First-principles data

Zr3Co2PtAl3 (10-10) surface (No. 189), film 12.0 angstroms in thickness / HSE06 / work function Φ: 3.82 eV
Fe3Ir (Pmmn), (100) surface, 6.0 Å film / r²SCAN (remark: doubtful) / work function Φ: 4.95 eV
CuPtSb (F-43m), (110) surface, 12.9 Å film / HSEsol / work function Φ: 4.90 eV
TaMn, (110) film, around 13 Å in thickness / PBEsol / work function Φ: 4.73 eV